First-principles data

r²SCAN+rVV10 predicts that polar o-ZrO2 with 3.12% of the cations replaced by Mg and 1.56% of the O sites left vacant as compensation ((111) film under -2% biaxial strain, one quasirandom Zr31MgO63 supercell, lowest of the unconstrained polarization-reversal paths found, 32 f.u. reversed) has a V‡ per cation site of 33.46 Å^3 and a calculated electronic band gap (at the transition state) of 4.21 eV.

r²SCAN gives an O atom (bonded to 2 Ga and 1 Zn; 2.60 Å from the defect) at an O vacancy holding two H (charge 0; as two H on metals; the missing O was bonded to 1 In, 1 Ga and 2 Zn; nearest metals Zn at 1.7 Å, Ga at 1.9 Å, Zn at 2.3 Å, In at 2.4 Å and Zn at 3.5 Å) in amorphous oxide with a metal composition of In:Ga:Zn = 1:3:2 (remark: such values missed their lab check; a learned potential made the glass) a C_Q(¹⁷O) of 4.95 MHz and an EFG asymmetry parameter η of 0.59.